| Formula | Case | Method | Remark | Result |
|---|---|---|---|---|
| [RuCl2(CO)3]2 + SiH4 thermal ALD of Ru on an Ru(0001) substrate | doses: 10 Pa for 2 s then 100 Pa for 10 s, with 5 s purges | a mean-field microkinetic model on rev-vdW-DF2 (worse than guessing on published processes) | this model missed its lab check; the model has no sink for the precursor's carbon, so any that stays limits growth; some by-products' volatility is assumed; by-products leave only because the model's crowding weakens their binding; unlimited, CVD-like growth from an endless supply of gas | net Ru growth per cycle (400 °C) 40 atoms/nm² |
| thermal ALD of RuSi on Ru/Si-terminated CsCl-type RuSi(110) from Ru(EtCp)2, then SiH4 | doses: 10 Pa for 2 s then 100 Pa for 10 s, with 5 s purges | a mean-field microkinetic model on optB88-vdW//rev-vdW-DF2 (worse than guessing on published processes) | this model missed its lab check; growth from the precursor alone may be false; the model has no sink for the precursor's carbon, so any that stays limits growth; no growth of RuSi, with solid SiC favoured; that may be false, as this functional puts deposition too far uphill; not yet steady | net Ru growth per cycle (300 °C) 0.0086 atoms/nm²; net Si growth per cycle (300 °C) 0.013 atoms/nm²; net Ru growth per cycle (400 °C) 0.0052 atoms/nm²; net Si growth per cycle (400 °C) 0.0078 atoms/nm² |